1. monoclinic ZrO2 in P21/c, Al on Zr's site next to N on O's site, charge +3, spin 1/2, on the O site with 3 Zr at a mean 2.09 Å, about C1 symmetry, nucleus: Zr with 7 O at 2.07 to 2.31 Å, 3.23 Å from the atom with the most spin: DD-PBE0 on HSE06 geometries (remark: the isotropic part lacks core polarization) axial ⁹¹Zr hyperfine coupling b (A∥ = a + 2b) -3.20 MHz